DFT results

Formula & System & Functional & Remark & Result \\
\hline
α-cristobalite SiO₂(101) with a single-silanol surface concentration of 4.9 × 10¹⁴ cm⁻² & reaction In-O-H* + SiH3(NiPr2) → In-O-SiH3* + HNiPr2 (next cycle's ligand exchange; following O-H* + InMe3 → O-InMe2* + CH4 and then O-InMe2* + H2O → O-InMe(OH)* + CH4 and then O-InMe(OH)* + H2O → O-In(OH)2* + CH4; the grafted In is bonded to one O and one OH of the surface), in-plane supercell area of 1.63 nm² & r²SCAN+rVV10 & this method missed its lab check on barriers; a barrierless path may exist; a lower path may exist; other bonds change too; the starting surface has a lower form & ΔE‡_rev (adsorbed products → TS) 1.56 eV; effective activation barrier E_eff (maximum height of any state above any preceding state, desorption included) 1.42 eV \\
SiO₂ on fully strained Si₀.₅Ge₀.₅(001) (a∥ = a_Si) & Si dangling bond (backed by two Si and one Ge, a centre of the Pb family) near the interface, 0.9 Å into the Si0.5Ge0.5 from interface 1, total charge 0, reaction: Si• + H2O → Si-OH + H & DFT-HSE06 & one path at one site in one model; the bonds that change differ from those named; the released atom ends up bonded, not free; may include a change elsewhere in the stack; not checked against measurements & back-reaction barrier, Eb,rev 1.15 eV \\